PBE run on Ga5PAs4 (R3m, no. 160) finished: hole effective mass mh* harmonically averaged over directions = 0.065 m_e
PBE run on GaBi2ScO6 (R3, no. 146), in the unit cell of ScBi2AlO6 (remark: doubtful) finished: hole effective mass mh* harmonically averaged over directions = 4.537 m_e
LAK run on Ga5YN6 (P2/m, no. 10) finished: hole effective mass mh* harmonically averaged over directions = 0.738 m_e
PBE run on SnTiSr2O6 (P4/mmm, no. 123), under +4.5% shear between [110] and [001] (remark: doubtful) finished: hole effective mass mh* harmonically averaged over directions = 1.157 m_e
r²SCAN run on Y2ScInN4 (Cccm) (remark: doubtful) finished: hole effective mass mh* harmonically averaged over directions = 0.528 m_e
PBE run on Al2GaPAs2 (Imm2, no. 44) finished: hole effective mass mh* harmonically averaged over directions = 0.220 m_e
PBE run on ZrTiO4 (zirconium titanate) (P-4m2, no. 115) (remark: doubtful) finished: hole effective mass mh* harmonically averaged over directions = 1.563 m_e
PBE run on GaCuPCl (I2_12_12_1, no. 24), (001) plane strained biaxially by -1.5% finished: hole effective mass mh* harmonically averaged over directions = 0.646 m_e, energy relative to the unstrained structure = 2.176 meV/atom, average in-plane stress (σxx + σyy)/2 (tensile > 0) = -0.948 GPa